compound & space group & case & theory & result \\
\hline
baddeleyite (ZrO2) & - & defect pair of a gallium dopant on a zirconium site and a nitrogen dopant on an oxygen site, charge +3, spin 1/2, on the O site with 3 Zr at a mean 2.09 Å, about C1 symmetry, nucleus: Zr with 7 O at 2.07 to 2.31 Å, 3.26 Å from the atom with the most spin & DD-PBE0 on HSE06 geometries & C_Q(⁹¹Zr) -45.7 MHz; N↑ − N↓ in the atom's Voronoi cell 0.012 electrons \\
ZrHfO4 & Pc & defect pair of an aluminum dopant on a hafnium site and a nitrogen dopant on an oxygen site, polar orthorhombic phase, Hf and Zr in alternate (001) planes, charge +3, spin 1/2, on the O site with 2 Hf and 1 Zr at a mean 2.11 Å, about C1 symmetry, nucleus: Zr with 7 O at 2.05 to 2.32 Å, 3.11 Å from the atom with the most spin & HSE & C_Q(⁹¹Zr) -24.3 MHz; EFG asymmetry parameter η 0.69; N↑ − N↓ in the atom's Voronoi cell 0.011 electrons; s contribution to the site's PAW-sphere spin magnetisation 0.003 electrons; p contribution to the site's PAW-sphere spin magnetisation 0.002 electrons; N_d↑ − N_d↓ in the atom's PAW sphere 0.005 electrons \\